DFT-PBEsol gives Ca₂AsBr (P-6m2, No. 187) a mh* (harmonic average over directions) of 0.802 mₑ.
DFT-PBEsol predicts that V₂CdZnO₇ (C2/m, No. 12) (C2 order with 67% unlike pairs) has a mh* (harmonic average over directions) of 2.268 mₑ and an E − E(C2 order, 100% unlike pairs) of -3.231 meV atom⁻¹.
DFT-PBE predicts that Sn₂GeSiO₈ (Cmm2, No. 35) (-1.2% biaxial strain in the (010) plane) has a mh* (harmonic average over directions) of 1.627 mₑ.
WC gives BaCaZr2O6 (P4/mmm) (remark: doubtful) a mh* (harmonic average over directions) of 1.235 mₑ.
DFT-r2SCAN gives anatase HfO2 (I41/amd) (+1% biaxial strain in the (001) plane) (remark: doubtful) a mh* (harmonic average over directions) of 1.718 mₑ.
BLYP gives alpha-caesium antimony chloride (P321, No. 150) a mh* (harmonic average over directions) of 1.033 mₑ.
DFT-PBE predicts that alpha-calcium difluoride (+1% biaxial strain in the (001) plane) has a mh* (harmonic average over directions) of 2.012 mₑ, an E_strain of 1.173 meV atom⁻¹ and a mean in-plane stress (negative in compression) of 1.678 GPa.
optB88-vdW gives AgLi₄Br₅ (I4/mmm, No. 139) (at 1 GPa) a mh* (harmonic average over directions) of 0.511 mₑ.
vdW-DF gives lithium hexachloroniobate (LiNbCl₆) (R-3, No. 148) (-0.8% uniaxial strain along [0001]) (remark: doubtful) a mh* (harmonic average over directions) of 3.009 mₑ.
r2SCAN+rVV10 gives Mo₃WTe₈ (Imm2, No. 44) (+2% biaxial strain in the (010) plane, other dimensions held) a mh* (harmonic average over directions) of 1.200 mₑ.
DFT-PBE predicts that lutetium scandium oxide (LuScO₃) (P3m1, No. 156) has a mh* (harmonic average over directions) of 0.810 mₑ.
DFT-r2SCAN gives calcite-type gallium orthoborate (R-3c, No. 167) (+1% biaxial strain in the (10-10) plane) (remark: doubtful) a mh* (harmonic average over directions) of 1.430 mₑ.
mBJ gives Nb₂LiNaO₆ (R3, No. 146) (+3.6% biaxial strain in the (0001) plane) (remark: doubtful) a mh* (harmonic average over directions) of 3.797 mₑ.
DFT-PBE gives Mg3Cd2Zn3O8 (P3m1) a mh* (harmonic average over directions) of 0.746 mₑ.
DFT-PBEsol gives Al₄GaInN₆ (Cm, No. 8) (remark: doubtful) a mh* (harmonic average over directions) of 0.808 mₑ.
DFT-PBEsol predicts that Hg₄Te₂SeS (Cm, No. 8) (on the lattice of In4Te2SeS) (remark: doubtful: the gap is so narrow that the bands may be inverted) has a mh* (harmonic average over directions) of 0.620 mₑ.
DFT-PBEsol predicts that SnSiC₂ (P6₃mc, No. 186) (+1.5% uniaxial strain along [11-20]) has a mh* (harmonic average over directions) of 0.496 mₑ, an E_strain of 2.576 meV atom⁻¹ and a uniaxial stress σ (positive in tension) of 4.356 GPa.
DFT-PBE gives Ti₂PbBaO₆ (Pmm2, No. 25) (+0.8% biaxial strain in the (010) plane) (remark: doubtful: it relaxed to a cell whose proportions differ from the given one's by over 8%) a mh* (harmonic average over directions) of 1.429 mₑ, an E_strain of 0.443 meV atom⁻¹ and a mean in-plane stress (negative in compression) of 0.862 GPa.
revPBE gives Ag2YInSe4 (I-4) (remark: doubtful) a mh* (harmonic average over directions) of 2.040 mₑ.
DFT (LDA) gives zirconium chloride (ZrCl₄) (P2/c, No. 13) (remark: doubtful) a mh* (harmonic average over directions) of 1.354 mₑ.
PW91 predicts that Al₃PN₂ (Cmc2₁, No. 36) (remark: doubtful) has a mh* (harmonic average over directions) of 1.642 mₑ.
PBE+D3(BJ) predicts that Ga₄In₄SSe₇ (Pm, No. 6) (+1.2% uniaxial strain along [010]) has a mh* (harmonic average over directions) of 0.140 mₑ, an E_strain of 0.721 meV atom⁻¹ and a uniaxial stress σ (positive in tension) of 0.776 GPa.
DFT (LDA) predicts that wurtzite boron nitride (+2.4% uniaxial strain along [1-100], other dimensions held) has a mh* (harmonic average over directions) of 0.697 mₑ, an E_strain of 9.965 meV atom⁻¹ and a uniaxial stress σ (positive in tension) of 22.28 GPa.
PBEsol+D3 predicts that lithium formate monohydrate (LiCH₃O₃) (-1.5% biaxial strain in the (001) plane) has a mh* (harmonic average over directions) of 4.828 mₑ.
GLLB-SC gives BaSnCl4 (R-3m) (remark: doubtful) a mh* (harmonic average over directions) of 2.910 mₑ.
DFT-PBE gives B₆N₅P (R3, No. 146) a mh* (harmonic average over directions) of 1.425 mₑ.
rSCAN gives Ga₈P₇As (Cm, No. 8) a mh* (harmonic average over directions) of 0.228 mₑ.
DFT (LDA) gives zinc-blende SiGe (-2% uniaxial strain along [111]) a mh* (harmonic average over directions) of 0.145 mₑ, an E_strain of 4.601 meV atom⁻¹ and a uniaxial stress σ (positive in tension) of -3.589 GPa.
DFT-PBE predicts that ZnMg₃O₄ (C2/m, No. 12) (+6.75% shear strain between [100] and [010]) (remark: doubtful) has a mh* (harmonic average over directions) of 1.254 mₑ.
DFT-PBEsol gives Zr₂LaNaO₆ (P4/mmm, No. 123) (remark: doubtful) a mh* (harmonic average over directions) of 1.414 mₑ.
DFT-PBE predicts that Pb3Zn2S3Se2 (R3m) (remark: doubtful: the gap is so narrow that the bands may be inverted) has a mh* (harmonic average over directions) of 0.504 mₑ.
LAK predicts that Sn2ScTaO6 (Fm-3m) (at 20 GPa) has a mh* (harmonic average over directions) of 0.404 mₑ.